Crystal	Space group	Case	Method	Remark	Result
clean hexagonal La₂O₃(0001)	-	F atom (in F5Mo; bonded to Mo, and to 2 La of the surface; F-Mo 1.93 Å, F-surface La 2.84 to 2.87 Å; one of 2 alike) of reacted MoF6 (split into F5MoO (with O from the slab, on La) and F (on La)), adsorbed at an areal density of 0.83/nm²	r²SCAN ΔSCF on r²SCAN+rVV10 geometries	not checked against measurements; other products may be lower; a little less sure, as it converged slowly	ΔBE(F 1s) vs. F bonded to Mo in MoF₆(g) -2.26 eV; F 1s core-level shift minus its initial-state part, relative to F bonded to Mo in gas-phase MoF₆ -1.04 eV
bare AlN(10-10)	-	F atom (in F4Mo; bonded to Mo, and to Al of the surface; F-Mo 2.24 Å, F-surface Al 1.78 Å) of reacted MoF6 (split into F4Mo (on Al and N) and 2 × F (on Al)), coverage 1.08 per nm²	HSE06 ΔSCF on r²SCAN+rVV10 geometries	not checked against measurements; other products may be lower	ΔBE(F 1s) vs. F bonded to Mo in MoF₆(g) -2.87 eV
Si(100)-(2×1) slab with one NH₂ at the same end of every dimer in a row and one H at the opposite end	-	F atom (bonded to Si of the surface; one of 3 alike) of reacted NF3 (split into N (on Si) and 3 × F (on Si)), adsorbed at an areal density of 0.85/nm²	r²SCAN ΔSCF on r²SCAN+rVV10 geometries	not checked against measurements; other products may be lower	ΔBE(F 1s) vs. F bonded to N in NF₃(g) -4.50 eV; F 1s BE shift, initial-state part (reference: F bonded to N in gas-phase NF₃) -2.76 eV; F 1s core-level shift minus its initial-state part, relative to F bonded to N in gas-phase NF₃ -1.74 eV
amorphous HfO₂ with 6.7 F atoms/nm²	-	F atom (bonded to Hf of the surface) of reacted XeF2 (split into Xe (with no bond to the surface) and 2 × F (on Hf)), adsorbed at an areal density of 0.84/nm²	HSE06 ΔSCF on r²SCAN+rVV10 geometries	not checked against measurements; one small patch, and a learned potential made the glass; the surface is metastable, as it has a lower form; other products may be lower	ΔBE(F 1s) vs. F bonded to Xe in XeF₂(g) -1.99 eV
wurtzite BeO	P6₃mc	F_O-Hᵢ complex, charge -2, atom: F with 3 Be at 1.46 to 1.75 Å, part of the defect	PBEsol ΔSCF on r²SCAN geometries	such values missed their lab check, which had only other elements	F 1s core-level shift with respect to F_O in the +1 charge state -3.85 eV
OH-terminated bixbyite In₂O₃(111) with a bridging OH density of 3.4 nm⁻²	-	F atom (in F5Mo; bonded to Mo, and to In of the surface) of reacted MoF6 (split into F5MoO (with O from the slab, on In) and F (on In)), adsorbed at an areal density of 0.56/nm²	PBEsol ΔSCF on r²SCAN+rVV10 geometries	not checked against measurements; other products may be lower	ΔBE(F 1s) vs. F bonded to Mo in MoF₆(g) -3.95 eV
bare (111)-oriented aluminum surface	-	F atom (bonded to Al of the surface; one of 2 alike) of reacted NF3 (split into N (on Al) and 3 × F (on Al)), adsorbed at an areal density of 0.91/nm²	RPBE ΔSCF on r²SCAN+rVV10 geometries	not checked against measurements; other products may be lower	BE(F 1s) + Φ(adsorbate-free surface) − BE(F 1s, F bonded to N in NF₃ gas) -6.35 eV
distorted, bare (100) slab of cubic TaN	-	F atom (bonded to C; F-C 1.42 Å; one of 3 alike) of intact adsorbed hexafluorobutadiene, adsorbed at an areal density of 0.65/nm²	r²SCAN ΔSCF on r²SCAN+rVV10 geometries	not checked against measurements; the thin slab distorts; the surface is metastable, as it has a lower form; the slab is probably too thin, so it may be 0.4 eV off; at best metastable, as a reacted form is lower	E_B(F 1s) plus adsorbate-free surface work function, minus E_B of F bonded to C in gaseous C₄F₆ (F–C 1.31 Å) -5.08 eV; initial-state part of the F 1s shift (relative to F bonded to C in gaseous C4F6, F-C 1.31 Å, after adding the adsorbate-free surface's work function) -2.40 eV; final-state (screening) part of the F 1s shift (relative to F bonded to C in gaseous C4F6, F-C 1.31 Å, after adding the adsorbate-free surface's work function) -2.68 eV
bare α-Al₂O₃ (0001) substrate	-	F atom (bonded to Al of the surface) of reacted SF4 (split into F3S (on O) and F (on Al)), adsorbed at an areal density of 0.73/nm²	PBEsol ΔSCF on r²SCAN+rVV10 geometries	not checked against measurements; other products may be lower	F 1s core-electron binding-energy shift relative to molecular SF₄ in the gas phase, F bound to S, mean over 4 atoms -4.35 eV
bare (111)-oriented rhodium surface	-	F atom (bonded to C; F-C 1.38 Å; one of 2 alike) of intact adsorbed hexafluorobutadiene, adsorbed at an areal density of 1.01/nm²	RPBE ΔSCF on r²SCAN+rVV10 geometries	not checked against measurements	E_B(F 1s) plus adsorbate-free surface work function, minus E_B of F bonded to C in gaseous C₄F₆ (F–C 1.35 Å) -3.87 eV
monoclinic ZrO₂	-	Ga_Zr-Fᵢ complex, charge -2, on the O site with 3 Zr at 2.05 to 2.16 Å, atom: F with 3 Zr at 2.17 to 2.46 Å, 7 O at 2.38 to 2.80 Å and 1 Ga at 2.69 Å, part of the defect	PBEsol ΔSCF on r²SCAN geometries	such values missed their lab check, which had only other elements	F 1s core-level shift with respect to F_O in the +1 charge state -1.75 eV
bare (101) surface of anatase TiO₂	-	F atom (bonded to C, and to Ti of the surface) of intact adsorbed CHF3, adsorbed at an areal density of 0.86/nm²	r²SCAN ΔSCF on r²SCAN+rVV10 geometries	not checked against measurements	ΔBE(F 1s) vs. F bonded to C in CHF₃(g) -1.17 eV; F 1s BE shift, initial-state part (reference: F bonded to C in gas-phase CHF₃) 0.67 eV; F 1s core-level shift minus its initial-state part, relative to F bonded to C in gas-phase CHF₃ -1.84 eV